At the ωB97M-V/SMD//B3LYP-D4 level, the third intermediate in the aqueous cleavage of the Si-N bond of Si(NH2)3-NHSi(OH)3 (a cluster model of silicon nitride) by HF (3 further explicit waters, etchant at 1 mol/L, associative path; at this point: adduct) shows a Wiberg index of the scissile Si–N bond to the leaving group of 0.34, a net atomic charge of the silicon centre from intrinsic atomic orbitals of 1.78 e, an IAO-derived partial atomic charge on the N being displaced of -0.98 e and a Si-F WBO (newly formed bond) of 0.50.
At the ωB97M-V/SMD//B3LYP-D4 level, the first intermediate in the aqueous cleavage of the Si-N bond of Si(NH2)3-NHSi(OH)3 (a cluster model of silicon nitride) by HF with H3O⁺ (3 further explicit waters, etchant at 1 mol/L, its parts already together, associative path; at this point: adduct) shows a Wiberg index of the scissile Si–N bond to the leaving group of 0.77, a net atomic charge of the silicon centre from intrinsic atomic orbitals of 1.80 e, an IAO-derived partial atomic charge on the N being displaced of -1.21 e and a Si-F WBO (newly formed bond) of 0.58.
At the ωB97M-V/SMD//B3LYP-D4 level, the first intermediate in the aqueous cleavage of the Si-N bond of Si(OH)3-NH2 (a cluster model of silicon nitride) by OH⁻ (3 further explicit waters, etchant at 1 mol/L, associative path; at this point: adduct) shows a Wiberg index of the scissile Si–N bond to the leaving group of 0.71, a net atomic charge of the silicon centre from intrinsic atomic orbitals of 1.82 e and an IAO-derived partial atomic charge on the N being displaced of -1.01 e.
At the ωB97M-V/SMD//B3LYP-D4 level, the sixth transition state in the aqueous cleavage of the Si-N bond of SiF3-N(SiH3)2 (a cluster model of silicon nitride) by H2PO4⁻ (3 further explicit waters, etchant at 1 mol/L, associative path; at this point: Si-N breaks) shows a Wiberg index of the scissile Si–N bond to the leaving group of 0.06, a net atomic charge of the silicon centre from intrinsic atomic orbitals of 1.99 e and an IAO-derived partial atomic charge on the N being displaced of -1.18 e.
According to ωB97M-V/SMD//B3LYP-D4, the first intermediate in the aqueous cleavage of the Si-N bond of Si(NH2)2(OH)-NHSiH3 (a cluster model of silicon nitride) by water (helped by NH4⁺) (3 further explicit waters, etchant at 1 mol/L, associative path; at this point: adduct) has a Wiberg index of the scissile Si–N bond to the leaving group of 0.76, a net atomic charge of the silicon centre from intrinsic atomic orbitals of 1.76 e and an IAO-derived partial atomic charge on the N being displaced of -1.18 e.
At the ωB97M-V/SMD//B3LYP-D4 level, the first transition state in the aqueous cleavage of the Si-N bond of Si(NHSiH3)2(OH)-NHSiH3 (a cluster model of silicon nitride) by F⁻ with NH4⁺ (3 further explicit waters, etchant at 1 mol/L, its parts already together, associative path; at this point: Si-F forms) shows a Wiberg index of the scissile Si–N bond to the leaving group of 0.53, a net atomic charge of the silicon centre from intrinsic atomic orbitals of 1.79 e, an IAO-derived partial atomic charge on the N being displaced of -0.93 e and a Wiberg bond order (WBO) of the forming silicon–fluorine bond of 0.09.
At the ωB97M-V/SMD//B3LYP-D4 level, the first intermediate in the aqueous cleavage of the Si-N bond of Si(NH2)3-NH2 (a cluster model of silicon nitride) by HF2⁻ with NH4⁺ (3 further explicit waters, etchant at 1 mol/L, its parts already together, associative path; at this point: adduct) shows a Wiberg index of the scissile Si–N bond to the leaving group of 0.74, a net atomic charge of the silicon centre from intrinsic atomic orbitals of 1.77 e, an IAO-derived partial atomic charge on the N being displaced of -1.01 e and a Si-F WBO (newly formed bond) of 0.48.
At the ωB97M-V/SMD//B3LYP-D4 level, the second transition state in the aqueous cleavage of the Si-N bond of SiF3-N(SiH3)2 (a cluster model of silicon nitride) by water (helped by NH3) (3 further explicit waters, etchant at 1 mol/L, associative path; at this point: 2 H transfers) shows a Wiberg index of the scissile Si–N bond to the leaving group of 0.73, a net atomic charge of the silicon centre from intrinsic atomic orbitals of 1.97 e and an IAO-derived partial atomic charge on the N being displaced of -1.33 e.
According to ωB97M-V/SMD//B3LYP-D4, the third intermediate in the aqueous cleavage of the Si-N bond of SiF3-NH2 (a cluster model of silicon nitride) by HF (3 further explicit waters, etchant at 1 mol/L, associative path; at this point: adduct) has a Wiberg index of the scissile Si–N bond to the leaving group of 0.45, a net atomic charge of the silicon centre from intrinsic atomic orbitals of 1.99 e, an IAO-derived partial atomic charge on the N being displaced of -0.77 e and a Si-O WBO (newly formed bond) of 0.41.
According to ωB97M-V/SMD//B3LYP-D4, the first intermediate in the aqueous cleavage of the Si-N bond of SiF-NH at a corner of the cage Si4(NH)6, whose other corners bear H (a cluster model of silicon nitride) by HF (3 further explicit waters, etchant at 1 mol/L, associative path; at this point: adduct) has a Wiberg index of the scissile Si–N bond to the leaving group of 0.73, a net atomic charge of the silicon centre from intrinsic atomic orbitals of 1.85 e and an IAO-derived partial atomic charge on the N being displaced of -1.18 e.
At the ωB97M-V/SMD//B3LYP-D4 level, the second intermediate in the aqueous cleavage of the Si-N bond of Si(NH2)2F-NHSiH3 (a cluster model of silicon nitride) by acid hydrolysis with H3O⁺ (6 further explicit waters, etchant at 1 mol/L, associative path; at this point: adduct) shows a Wiberg index of the scissile Si–N bond to the leaving group of 0.78, a net atomic charge of the silicon centre from intrinsic atomic orbitals of 1.81 e, an IAO-derived partial atomic charge on the N being displaced of -1.18 e and a Si-O WBO (newly formed bond) of 0.66.
At the ωB97M-V/SMD//B3LYP-D4 level, the second transition state in the aqueous cleavage of the Si-N bond of SiH-NH at a corner of the cage Si4(NH)6, whose other corners bear H (a cluster model of silicon nitride) by water (3 further explicit waters, in pure water, associative path; at this point: Si-N breaks) shows a Wiberg index of the scissile Si–N bond to the leaving group of 0.41, a net atomic charge of the silicon centre from intrinsic atomic orbitals of 1.49 e and an IAO-derived partial atomic charge on the N being displaced of -0.94 e.
At the ωB97M-V/SMD//B3LYP-D4 level, the first transition state along the H<sub>3</sub>PO<sub>4</sub>-mediated Si–N hydrolysis pathway of an aqueous Si(NH<sub>2</sub>)<sub>2</sub>(OH)-NH<sub>2</sub> cluster representing Si3N4 (3 further explicit waters, etchant at 1 mol/L, associative path; at this point: Si-O forms) shows a Wiberg index of the scissile Si–N bond to the leaving group of 0.52, a net atomic charge of the silicon centre from intrinsic atomic orbitals of 1.80 e, an IAO-derived partial atomic charge on the N being displaced of -0.79 e and a Wiberg bond order (WBO) of the forming silicon–oxygen bond of 0.16.
At the ωB97M-V/SMD//B3LYP-D4 level, the third transition state in the aqueous cleavage of the Si-N bond of Si(NH2)3-N(SiH3)2 (a cluster model of silicon nitride) by water (helped by NH3) (3 further explicit waters, etchant at 1 mol/L, associative path; at this point: 2 H transfers) shows a Wiberg index of the scissile Si–N bond to the leaving group of 0.56, a net atomic charge of the silicon centre from intrinsic atomic orbitals of 1.69 e and an IAO-derived partial atomic charge on the N being displaced of -1.32 e.
According to ωB97M-V/SMD//B3LYP-D4, the first intermediate in the aqueous cleavage of the Si-N bond of SiF3-N(SiH3)2 (a cluster model of silicon nitride) by HF with H3PO4 (3 further explicit waters, etchant at 1 mol/L, its parts already together, associative path; at this point: adduct) has a Wiberg index of the scissile Si–N bond to the leaving group of 0.75, a net atomic charge of the silicon centre from intrinsic atomic orbitals of 1.99 e and an IAO-derived partial atomic charge on the N being displaced of -1.33 e.
According to ωB97M-V/SMD//B3LYP-D4, the first intermediate in the aqueous cleavage of the Si-N bond of Si(NH2)2F-N(SiH3)2 (a cluster model of silicon nitride) by acid hydrolysis with H3O⁺ (3 further explicit waters, etchant at 1 mol/L, associative path; at this point: adduct) has a Wiberg index of the scissile Si–N bond to the leaving group of 0.72, a net atomic charge of the silicon centre from intrinsic atomic orbitals of 1.82 e, an IAO-derived partial atomic charge on the N being displaced of -1.34 e and a Si-O WBO (newly formed bond) of 0.44.
According to ωB97M-V/SMD//B3LYP-D4, the third transition state for Si–N bond cleavage by aqueous HF in the silicon nitride cluster model Si(NHSiH<sub>3</sub>)<sub>2</sub>F-NHSiH<sub>3</sub> (3 further explicit waters, etchant at 1 mol/L, associative path; at this point: Si-N breaks) has a Wiberg index of the scissile Si–N bond to the leaving group of 0.06, a net atomic charge of the silicon centre from intrinsic atomic orbitals of 1.93 e and an IAO-derived partial atomic charge on the N being displaced of -1.03 e.
At the ωB97M-V/SMD//B3LYP-D4 level, the transition state in the aqueous cleavage of the Si-N bond of Si(OH)-NH at a corner of the cage Si4(NH)6, whose other corners bear H (a cluster model of silicon nitride) by HF2⁻ (3 further explicit waters, etchant at 1 mol/L, direct path with no adduct; at this point: Si-F forms and Si-N breaks) shows a Wiberg index of the scissile Si–N bond to the leaving group of 0.53, a net atomic charge of the silicon centre from intrinsic atomic orbitals of 1.78 e, an IAO-derived partial atomic charge on the N being displaced of -0.96 e and a Wiberg bond order (WBO) of the forming silicon–fluorine bond of 0.07.
At the ωB97M-V/SMD//B3LYP-D4 level, the first transition state in the aqueous cleavage of the Si-N bond of Si(OH)-NH at a corner of the cage Si4(NH)6, whose other corners bear H (a cluster model of silicon nitride) by F⁻ (3 further explicit waters, etchant at 1 mol/L, associative path; at this point: Si-F forms) shows a Wiberg index of the scissile Si–N bond to the leaving group of 0.65, a net atomic charge of the silicon centre from intrinsic atomic orbitals of 1.75 e, an IAO-derived partial atomic charge on the N being displaced of -1.17 e and a Wiberg bond order (WBO) of the forming silicon–fluorine bond of 0.21.
According to ωB97M-V/SMD//B3LYP-D4, the sixth transition state in the aqueous cleavage of the Si-N bond of Si(NH2)3-N(SiH3)2 (a cluster model of silicon nitride) by water (helped by NH4⁺) (3 further explicit waters, etchant at 1 mol/L, associative path; at this point: H transfer) has a Wiberg index of the scissile Si–N bond to the leaving group of 0.42, a net atomic charge of the silicon centre from intrinsic atomic orbitals of 1.72 e and an IAO-derived partial atomic charge on the N being displaced of -1.09 e.
According to ωB97M-V/SMD//B3LYP-D4, the 2nd Si-N scission intermediate (Si nitride model cluster: SiH(OH)<sub>2</sub>-NHSiH<sub>3</sub>, etching species: HF<sub>2</sub>⁻, solvent: water) (3 further explicit waters, etchant at 1 mol/L, associative path; at this point: adduct) has a Wiberg index of the scissile Si–N bond to the leaving group of 0.38, a net atomic charge of the silicon centre from intrinsic atomic orbitals of 1.66 e, an IAO-derived partial atomic charge on the N being displaced of -0.95 e and a Si-F WBO (newly formed bond) of 0.50.
According to ωB97M-V/SMD//B3LYP-D4, the third transition state in the aqueous cleavage of the Si-N bond of Si(NH2)2F-NHSiH3 (a cluster model of silicon nitride) by HF with H3PO4 (3 further explicit waters, etchant at 1 mol/L, its parts already together, associative path; at this point: Si-O forms) has a Wiberg index of the scissile Si–N bond to the leaving group of 0.76, a net atomic charge of the silicon centre from intrinsic atomic orbitals of 1.87 e, an IAO-derived partial atomic charge on the N being displaced of -1.20 e and a Wiberg bond order (WBO) of the forming silicon–oxygen bond of 0.11.
According to ωB97M-V/SMD//B3LYP-D4, the third intermediate in the aqueous cleavage of the Si-N bond of Si(NH2)2(OH)-N(SiH3)2 (a cluster model of silicon nitride) by HF (3 further explicit waters, etchant at 1 mol/L, associative path; at this point: adduct) has a Wiberg index of the scissile Si–N bond to the leaving group of 0.59, a net atomic charge of the silicon centre from intrinsic atomic orbitals of 1.79 e, an IAO-derived partial atomic charge on the N being displaced of -1.32 e and a Si-F WBO (newly formed bond) of 0.47.
According to ωB97M-V/SMD//B3LYP-D4, the third transition state in the aqueous cleavage of the Si-N bond of SiF3-NHSi(OH)3 (a cluster model of silicon nitride) by HF with H3O⁺ (3 further explicit waters, etchant at 1 mol/L, its parts already together, associative path; at this point: Si-O forms and H transfer) has a Wiberg index of the scissile Si–N bond to the leaving group of 0.46, a net atomic charge of the silicon centre from intrinsic atomic orbitals of 2.06 e and an IAO-derived partial atomic charge on the N being displaced of -0.97 e.
At the ωB97M-V/SMD//B3LYP-D4 level, the sixth transition state in the aqueous cleavage of the Si-N bond of Si(OSiH3)(NH2)2-NHSiH3 (a cluster model of silicon oxynitride) by water (helped by H3PO4) (3 further explicit waters, etchant at 1 mol/L, associative path; at this point: 2 H transfers) shows a Wiberg index of the scissile Si–N bond to the leaving group of 0.62, a net atomic charge of the silicon centre from intrinsic atomic orbitals of 1.80 e and an IAO-derived partial atomic charge on the N being displaced of -1.07 e.
At the ωB97M-V/SMD//B3LYP-D4 level, the fourth intermediate in the aqueous cleavage of the Si-N bond of Si(NH2)3-NH2 (a cluster model of silicon nitride) by HF with H3O⁺ (3 further explicit waters, etchant at 1 mol/L, its parts already together, associative path; at this point: adduct) shows a Wiberg index of the scissile Si–N bond to the leaving group of 0.91, a net atomic charge of the silicon centre from intrinsic atomic orbitals of 1.78 e, an IAO-derived partial atomic charge on the N being displaced of -1.02 e and a Si-O WBO (newly formed bond) of 0.76.
At the ωB97M-V/SMD//B3LYP-D4 level, the eighth transition state in the aqueous cleavage of the Si-N bond of Si(NH2)2F-NHSiH3 (a cluster model of silicon nitride) by F⁻ (6 further explicit waters, etchant at 1 mol/L, associative path; at this point: H transfer) shows a Wiberg index of the scissile Si–N bond to the leaving group of 0.39, a net atomic charge of the silicon centre from intrinsic atomic orbitals of 1.81 e and an IAO-derived partial atomic charge on the N being displaced of -0.94 e.
At the ωB97M-V/SMD//B3LYP-D4 level, the third intermediate in the aqueous cleavage of the Si-N bond of Si(NHSiH3)(OSiH3)(OH)-NHSiH3 (a cluster model of silicon oxynitride) by HF with H3O⁺ (3 further explicit waters, etchant at 1 mol/L, its parts already together, associative path; at this point: adduct) shows a Wiberg index of the scissile Si–N bond to the leaving group of 0.48, a net atomic charge of the silicon centre from intrinsic atomic orbitals of 1.89 e, an IAO-derived partial atomic charge on the N being displaced of -0.94 e and a Si-F WBO (newly formed bond) of 0.59.
According to ωB97M-V/SMD//B3LYP-D4, the first TS along the Si-N cleavage path for attack of HF on the silicon nitride model cluster Si(NH<sub>2</sub>)<sub>3</sub>-N(SiH<sub>3</sub>)<sub>2</sub> (solvent: water) (3 further explicit waters, etchant at 1 mol/L, associative path; at this point: Si-F forms) has a Wiberg index of the scissile Si–N bond to the leaving group of 0.75, a net atomic charge of the silicon centre from intrinsic atomic orbitals of 1.74 e, an IAO-derived partial atomic charge on the N being displaced of -1.32 e and a Wiberg bond order (WBO) of the forming silicon–fluorine bond of 0.16.
According to ωB97M-V/SMD//B3LYP-D4, the first intermediate in the aqueous cleavage of the Si-N bond of Si(NH2)F2-NHSiH3 (a cluster model of silicon nitride) by acid hydrolysis with H3O⁺ (3 further explicit waters, etchant at 1 mol/L, associative path; at this point: adduct) has a Wiberg index of the scissile Si–N bond to the leaving group of 0.81, a net atomic charge of the silicon centre from intrinsic atomic orbitals of 1.93 e, an IAO-derived partial atomic charge on the N being displaced of -1.19 e and a Si-O WBO (newly formed bond) of 0.58.
At the ωB97M-V/SMD//B3LYP-D4 level, the first transition state along the NH<sub>3</sub>-mediated Si–N hydrolysis pathway of an aqueous Si(NH<sub>2</sub>)<sub>3</sub>-N(SiH<sub>3</sub>)<sub>2</sub> cluster representing Si3N4 (3 further explicit waters, etchant at 1 mol/L, associative path; at this point: Si-O forms and H transfer) shows a Wiberg index of the scissile Si–N bond to the leaving group of 0.67, a net atomic charge of the silicon centre from intrinsic atomic orbitals of 1.69 e, an IAO-derived partial atomic charge on the N being displaced of -1.32 e and a Wiberg bond order (WBO) of the forming silicon–oxygen bond of 0.34.
According to ωB97M-V/SMD//B3LYP-D4, the second intermediate in the aqueous cleavage of the Si-N bond of Si(NH2)3-NH2 (a cluster model of silicon nitride) by F⁻ (3 further explicit waters, etchant at 1 mol/L, associative path; at this point: adduct) has a Wiberg index of the scissile Si–N bond to the leaving group of 0.41, a net atomic charge of the silicon centre from intrinsic atomic orbitals of 1.76 e, an IAO-derived partial atomic charge on the N being displaced of -0.79 e and a Si-F WBO (newly formed bond) of 0.47.